Computed values

Compound	Space group	Case	Theory	Remark	CBM effective mass [m_e]
monoclinic SnSiO<sub>4</sub>	P2<sub>1</sub>, no. 4	-	PW91	-	0.60
orthorhombic In<sub>2</sub>TeSe	Pmn2<sub>1</sub>, no. 31	2D form, 2-layer	rev-vdW-DF2	-	0.14
monoclinic ZnSnO<sub>2</sub>	Cm, no. 8	-	PBEsol	-	0.20
Sb2Te3	Pnma	-	PBEsol+D3	doubtful	0.20
2H-molybdenum(IV) telluride	P6<sub>3</sub>/mmc, no. 194	2D form, 3-layer	vdW-DF-cx	-	0.56
monoclinic In<sub>3</sub>GaSe<sub>3</sub>S	Pm, no. 6	2D form, layer count 1	PBE+D3(BJ)	-	0.19
monoclinic WMoTe<sub>4</sub>	C2/m, no. 12	2D form, 3-layer	PBE	doubtful	0.48
rhombohedral Ga<sub>4</sub>AlP<sub>5</sub>	R3m, no. 160	-	revPBE	-	0.39
orthorhombic NaKCl<sub>2</sub>	Cmcm, no. 63	-	PBEsol	-	0.44
β-PbO	Pbcm	sheet, 1 layer	r2SCAN+D3(BJ)	-	0.41
Pb<sub>8</sub>SeS<sub>7</sub>	-	2D form	optB88-vdW	-	0.17
monoclinic SnGeSi<sub>6</sub>O<sub>16</sub>	C2, no. 5	-	SCAN	-	0.80